First-principles data

We ran HSE06 on monoclinic cesium bismuth oxide CsBiO2 (No. 15) and found that its theoretical smallest direct band-gap energy Eg,dir is 3.35 eV.

When an orthorhombic NiGe(1 1 1) slab (without spin polarization) is calculated with r2SCAN, the surface energy σ is 1.43 J/m2.